Computed values

With PBEsol ΔSCF on r2SCAN+rVV10 geometries, we obtain for a surface Ti atom (bonded to 5 O, and to N of the adsorbate; 0.3 Å below the adsorbate-free surface's top heavy atom) beside the adsorbed product of the step Ta(NMe2)5 → Ta(NMe2)4* + NMe2* on clean (101) face of TiO2 in the anatase structure (at a coverage of 0.86/nm²) (remark: its lab check passed, but had no case like this; the product may have lower forms; less sure, as electrons probably drifted into a level that the hole pulls down; less sure for a transition metal in a compound) a Ti 2p3/2 chemical shift referenced to the substrate's own Ti 2p3/2 line of -0.59 eV.